Calculated properties

* SiMe3Cl adsorbed on bare rutile TiO2(110), molecularly adsorbed at 0.87 per nm²: r2SCAN+rVV10 (remark: at best metastable, as a reacted form is lower in r2SCAN+rVV10) shortest bond from adsorbate Cl to surface Ti 2.76 Å, largest change in Si-Cl bond length on adsorption 0.042 Å, largest change in Si-C bond length on adsorption -0.011 Å
* Cl adatom on clean TiN(100), at an adsorbate coverage of 0.86 per square nanometre: r2SCAN+rVV10 shortest bond from adsorbate Cl to surface Ti 2.35 Å
* HCl adsorbed on bare TiC(100), coverage 0.82 per nm², reacted: split into Cl (on Ti) and H (on C), 1 Cl-H bond opened: RPBE shortest bond from adsorbate Cl to surface Ti 2.58 Å